{"compound": "Al4PtRh3", "space_group": "Pmmm, no. 47", "system": "at p = 3 GPa", "method": "BEEF-vdW", "V/N [Å^3/atom]": 13.7}